Computed values

We ran ωB97X-D3(BJ) on the gas-phase reaction Si(CH3)3(OCH3) + cyclo[OSiH2OSiH2] → Si(CH3)3(OSiH2OSiH2OCH3) (second reactant: a molecular model of a siloxane ring of two Si; surface modeled: silica) and found that its entropy of reaction at 298 K and 1 bar is -145.1 J/(mol K) and its ΔZPVE from reactants to products is 5.5 kJ mol⁻¹.
We ran ωB97M-V//ωB97X-D3(BJ) on the gas-phase dissociative electron attachment e⁻ + HfOI → HfI⁻ + O (remark: not checked against measurements) and found that its 0 K thermochemical threshold energy is 6.66 eV.
When the reaction Mo(NMe2)4 → Mo(NMe2)3* + NMe2* (Mo(NMe2)4 = tetrakis(dimethylamido)molybdenum) at a full inhibitor layer of butanethiol (bound by BuSH → C4H9* + S* + ½ H2; 2.7 per nm²) on clean W(110) (A = 1.48 nm² per cell) is calculated with r2SCAN+rVV10 (remark: an unconfirmed saddle; the inhibitors move aside, over an unknown barrier), the interatomic distance between the reacting molybdenum and nitrogen atoms at the transition state is 3.06 Å, the interatomic distance between the reacting molybdenum and tungsten atoms at the transition state is 4.36 Å and the interatomic distance between the reacting nitrogen and tungsten atoms at the transition state is 3.17 Å.
We ran r²SCAN on a substitutional Ge impurity at the P site in indium phosphide (charge -1, atom: In with 1 Ge at 2.55 Å and 3 P at 2.58 Å, 2.5 Å from the defect) and found that its net Bader charge on In in the ground state is 0.69 e and its defect-induced change in the Bader charge on indium is -0.15 e.
We ran r²SCAN on interstitial Ti in Al₂Ti (space group Cmmm, no. 65) (true (non-split) interstitial in an open site, lowest found of this kind, a shorter than b) and found that its defect relaxation volume (96-site supercell) is 27.7 Å^3.
When the gas-phase reaction CH3NC(CH3)NCO → CH3C(N)NCO + CH3 is calculated with a collision-limit estimate on ωB97M(2)//PBE0-D3(BJ) with Lindemann falloff (remark: not checked against measurements), the upper bound on the rate constant as log10(k/s⁻¹), 300 °C, 100 Pa N₂ is -12.1.
When the aqueous conversion of [AsO2(HO2)2]⁻ (distorted tetrahedral, singlet, ligand bound by 2 O, protonated at O ×2) to [As(HO2)2(OH)4]⁻ (octahedral, singlet, ligand bound by 2 O, protonated at O ×2) (balanced by liquid water; ligand, in any protonation state: peroxide) is calculated with r2SCAN-D4/SMD//B3LYP-D4 with no outer waters (remark: not checked against measurements), the standard Gibbs energy difference (products − reactants) at 25 °C is -2.3 kJ mol⁻¹.
When the etch step (*Ge)2GeBr2 + HBr(g) → (*Ge)GeBr3 + *GeH (HBr breaking the Ge-Ge back bond; once the site has reacted with 1 Br2) on (2×1)-reconstructed Ge(100) surface with each dimer atom capped by a single Br (simulation cell of 1.28 nm²) is calculated with r2SCAN+rVV10 (remark: not checked against measurements; includes the strain of a crowded layer; one ligand starts as a bridge to another atom), the pre-reaction adsorption energy (negative = favorable) is -0.19 eV and the ΔEr for the best of the sites examined (separated reactants to product) is 0.67 eV.
When He migration by the interstitial mechanism in beta-Ga2O3 (space group C2/m) (path: the lowest for long-range travel along one line, charge 0) is calculated with GGA-PBEsol (remark: not checked against measurements), the diffusion energy barrier is 0.56 eV, the activation volume for migration (positive when the barrier increases with pressure) is 2.2 Å^3, the strain derivative of the migration barrier for biaxial strain in the (001) plane (tensile positive) is -39 meV/% and the strain coefficient of the migration energy under uniaxial tension along [100] is -17 meV/%.
We ran HSE06 (partly with r2SCAN force constants) + T-matrix and Boltzmann transport on a substitutional Mn impurity at the Ge site in zinc blende GeSi (ordered structure, neutral charge state, 3 unpaired electrons, defect concentration 1×10²⁰ cm⁻³) (remark: the same calculation in r2SCAN missed its lab check; leaves out scattering by the defect's spin or reorientation; rough, as its electronic state depends on the k-points; the real, disordered material conducts heat much less well) and found that its lattice thermal conductivity reduction at 300 K is 76 % and its Δ(1/κ) at 300 K is 24 m K/kW.
We ran detailed balance with unit sticking on optB88-vdW//rev-vdW-DF2 on MoOI(ads) on Mo₃Si(110) with Si termination (remark: the same calculation in rev-vdW-DF2 missed its lab check on binding energies) and found that its log10 of the desorption rate constant in s⁻¹ at 200 °C is -37.6, its log10 of the desorption rate constant in s⁻¹ at 300 °C is -27.8 and its log10 of the desorption rate constant in s⁻¹ at 400 °C is -21.0.
We ran r2SCAN + Landauer transport on the Σ3 (111) twin boundary in B20 CoSi (remark: this method missed its lab check on pure metals' clean boundaries; sensitive to the cell, as the crystal has few channels; may not be converged) and found that its RA of the spin-up channel alone is 91.0 fΩ m² and its specific resistance for spin-down electrons is 1250 fΩ m².
We ran B3LYP-D4/C-PCM on the second intermediate in the aqueous cleavage of the Ga-N bond of Ga(OH)2(H2O)-NHGa(OH)2(H2O) (a cluster model of GaN) by HF2⁻ with NH4⁺ (3 further explicit waters, etchant at 1 mol/L, its parts already together, a path on which the metal first binds the new group; at this point: with the bond whole and a new group other than water on the metal) and found that its Ga–N distance to the leaving group is 1.983 Å.
When the reaction CHCCC* → CHC* + C2* on Mo(110) is calculated with RPBE//rev-vdW-DF2, the forward activation barrier from the adsorbed reactant is 0.57 eV.
We ran transition-state theory on optB88-vdW//r2SCAN+rVV10 on the reaction Si-H* + MoO2Cl2 → Si-(MoO2Cl2·H)* on silicon (100)-(2×1) surface in which every dimer carries one OH group and one hydrogen atom (OH always on the same side of the row) (1.18 nm² slab cell, gas phase at 10 Pa) (remark: r2SCAN+rVV10 missed its lab check on sticking probabilities; the product can fall back, so it assumes a further step that takes 1 s; with estimated vibrations) and found that its log10 of the net turnover frequency in s⁻¹ at 150 °C, neglecting competing reactions is -3.2, its log10 of the net turnover frequency in s⁻¹ at 250 °C, neglecting competing reactions is -5.4, its log10 of the net turnover frequency in s⁻¹ at 350 °C, neglecting competing reactions is -6.8 and its log10 of the net turnover frequency in s⁻¹ at 450 °C, neglecting competing reactions is -7.8.
We ran r2SCAN+rVV10 on the reaction Zn(C2H5)2(g) + NH2* → NH(ZnC2H5)* + C2H6(g) (exchange with a surface group; the two bonds swap partners) at a surface Ga atom on otherwise clean GaN(10-10) surface (neighbouring N capped by H, 1.32 nm² simulation cell) (remark: the saddle covers only a later part of the step) and found that its TS distance between the Zn and N atoms that become bonded is 1.92 Å, its TS distance between the C and H atoms that become bonded is 1.31 Å, its TS bond length of the Zn–C bond that is cleaved is 3.67 Å, its TS bond length of the N–H bond that is cleaved is 1.51 Å and its lower bound on the imaginary mode frequency at the first-order saddle point is 1086 cm-1.
When wurtzite ZnO with Na on 4.17% of the cation sites and In on 4.17% of the cation sites (stress-free, one quasi-random Zn44Na2In2O48 cell) is calculated with r2SCAN+rVV10, the mean BEC of O perpendicular to c is -2.08 e and the mean Z*zz of O (z ∥ c) is -2.12 e.
We ran GGA-PBEsol on the band of the symmetric Si-C stretch of CH3 bonded to Si (mixed with the Si-N stretch of N bonded to two C and Si; one mode per cell) at the reacting site after the step N-H* + SiMe2(NMe2)2 → N-SiMe2(NMe2)* + HNMe2 on β-phase Si₃N₄ (0001) surface with areal densities of 6.0 NH₂/nm² and 6.0 NH/nm² (in-plane cell area of 1.5 nm²) (remark: the product may have lower forms) and found that its average length of the stretching bonds is 1.876 Å.
We ran transition-state theory with Eckart tunneling on PBE0-D3(BJ)//ωB97X-D3(BJ) on the abstraction reaction HfI₄ + H → HfI₃ + HI in the gas phase (remark: not checked against measurements; a lower saddle may exist; part of the path wasn't followed, so the barrier may be higher; strong spin-orbit coupling is left out) and found that its log10 k_HPL at 100 °C (k in cm³/molecule/s) is -15.8, its log10 k_HPL at 200 °C (k in cm³/molecule/s) is -14.4, its log10 k_HPL at 300 °C (k in cm³/molecule/s) is -13.5 and its log10 k_HPL at 400 °C (k in cm³/molecule/s) is -12.8.
When Hf(OtBu)4 adsorbed on TiN(111), with a full layer of O in the places of the next N, and H on one O in three (coverage 0.62 per nm², reacted: HfC16H38O4 (with H2 from the surface, on O)) is calculated with r2SCAN+rVV10 (remark: not checked against measurements; an idealized termination; other products may be lower), the reactive adsorption energy relative to the gas-phase molecule (negative = exothermic) is -2.34 eV.
We ran ωB97X-D3(BJ) on the gas-phase oxidative addition NbCp(CO)3 + NH3 → NbH(NH2)Cp(CO)3 and found that its partial charge on the product's niobium atom (Hirshfeld scheme) is 0.42 e.
We ran PBE0-D3(BJ)//ωB97X-D3(BJ) on gaseous TaCl(NMe2)⁻ (triplet, anion of: chloro(dimethylamido)tantalum) (remark: the singlet is spin-contaminated, so the true gap is probably about twice this; a ground state's spin is unsure) and found that its S–T gap E_singlet − E_triplet (without ZPVE) is 0.22 eV.
When the aqueous cleavage of the Si-Ge bond of SiH3-GeH3 (a cluster model of SiGe) by F⁻ (3 further explicit waters, etchant at 1 mol/L, associative path) is calculated with ωB97M-V/C-PCM//B3LYP-D4 (remark: this method missed its lab check; no saddle was found, so a constrained structure stands in for it; in ωB97M-V/SMD it lies below a neighboring minimum, so is no barrier from that side), the ΔG_TS2 relative to the free reactants (Si-Ge breaking, T = 25 °C) is 51.7 kJ mol⁻¹.
When the etch step (*O)3Si(CF3) + H2O(g) → (*O)3Si(OH) + CHF3(g) (H2O replacing CF3) on hydroxylated α-cristobalite SiO₂(101) (4.9 OH/nm², single silanols) (simulation cell of 1.63 nm²) is calculated with transition-state theory on HSE06-D3(BJ)//r2SCAN+rVV10 with a CCSD(T) cluster correction (remark: r2SCAN+rVV10 missed its lab check on barriers; a higher saddle may lie on the way), the log10 of the forward rate per vacant site (s⁻¹) from the gas at a reactant partial pressure of 1 Torr and 25 °C is -19.7, the log10 of the forward rate per vacant site (s⁻¹) from the gas at a reactant partial pressure of 1 Torr and 250 °C is -10.5, the log10 of the forward rate per vacant site (s⁻¹) from the gas at a reactant partial pressure of 1 Torr and 600 °C is -5.5, the common logarithm of the rate coefficient in s⁻¹ for crossing the barrier from the adsorbed state at 25 °C is -17.7, the common logarithm of the rate coefficient in s⁻¹ for crossing the barrier from the adsorbed state at 250 °C is -5.1 and the common logarithm of the rate coefficient in s⁻¹ for crossing the barrier from the adsorbed state at 600 °C is 1.5.